formula; space group; theory; remark; Pockels coefficient (r51) [pm/V]; Pockels coefficient (r61) [pm/V]; Pockels coefficient (r13) [pm/V]; Pockels coefficient (r42) [pm/V]; Pockels coefficient (r11) [pm/V]; Pockels coefficient (r23) [pm/V]
hilgardite-1A (Ca2B5O9Cl·H2O); P1; r2SCAN meta-GGA; signs depend on the cell's orientation; -2.57; -1.56; -1.16; -0.91; -0.87; -0.82